## VMoB₂ (Pmc2₁)
DFT-LDA results
density of electronic states g(E) within roughly 0.4 eV on either side of the Fermi level: 0.482 states/eV per atom

## CdZn₂S₂Se (R3m), (112̄0) surface, 9.8 Å thin film
MVS results
ionisation energy: 6.26 eV

## Zr₃TiO₈ (Cmmm), (0 1 0) surface, 10.2 Å thin film
hybrid DFT (HSE06) results
mean nearest-neighbour distance: 1.981 angstrom
height difference between the highest and lowest nuclei in the film: 9.260 angstrom
min. internuclear distance: 1.784 angstrom

## SiTe2 (C2/c), neutral Si interstitial, 36-atom cell, Te-rich
DFT-LDA results
remark: doubtful: it includes the strain energy of another functional's geometry
formation energy: 0.96 eV

## Ir₃Rh₂ (I4/mmm), (1 1 0) surface, 3.8 Å thin film
hybrid DFT (HSE06) results
calculated E_gap: 0.00 eV

## GdMnGe₂O₇ (Cmme), sulfur substituting for oxygen (next to 2 Ge), site fraction 1/28
DFT (PBEsol) results
a: 8.017 angstrom
unit cell dimension b: 13.24 angstrom
lattice constant c: 4.815 angstrom
avg. dopant–NN distance (2 neighbors): 2.223 angstrom
relative variation of the volume per atom: 2.382 %

## HgGeSe (P3m1), (112̄0) surface, 3.9 Å thin film
DFT (r2SCAN) results
remark: doubtful: it includes the strain energy of another functional's geometry
surface energy γ: 0.16 J m-2

## MnFe₂PdNi₂ (P4/mmm)
DFT (PBEsol) results
stiffness matrix element C13: 163.9 GPa
stiffness matrix element C33: 275.4 GPa
stiffness matrix element C44: 120.8 GPa
largest on-site spin moment: 3.226 Bohr magnetons
ν_H: 0.299
longitudinal wave velocity of the polycrystalline aggregate: 5.715 km s⁻¹

## TaRhAl₂ (P4/mmm), (1 1 0) surface, 4.1 Å thin film
HSEsol results
remark: doubtful: it includes the strain energy of another functional's geometry
surface energy γ: 2.17 J m-2

## Na₂Li₂Ta₃NbTe₈ (Cm)
DFT (PBEsol) results
volume: 23.3 Å^3/atom

## manganese aluminum boride MAB phase (Cmmm), magnesium substituting for aluminum, site fraction 1/5
HSEsol results
density of electronic states g(E) within roughly 0.4 eV on either side of the Fermi level: 0.237 states/eV per atom
spin polarisation in the vicinity of the Fermi level: -37.54 %
total spin moment m_s of the cell: 26.97 Bohr magnetons
largest on-site spin moment: 2.848 Bohr magnetons

## TiV₅Pd₃ (Fmm2)
DFT (PBEsol) results
volume: 14.0 Å^3/atom

## Al₇As₂Sb₅ (P1)
HSEsol results
calculated maximum bandgap in the neighbourhood of the Fermi energy: 0.985 eV
calculated occupied-unoccupied gap: 0.985 eV

## Sn3Si2 (Imma), neutral Si vacancy (site 1 of 2), 30-atom cell, Sn-rich
MACE-MPA-0 (machine-learned potential) results
remark: doubtful: a label or description may not fit the structure that was computed
formation energy: 0.42 eV

## AlGeP (P3m1)
DFT-LDA results
calculated E_g^dir: 0.975 eV

## In3Ga4P4As3 (R3m), neutral In vacancy (next to 3 As and 1 P), 42-atom cell, from the pure elements
DFT (r2SCAN) results
formation energy: 3.13 eV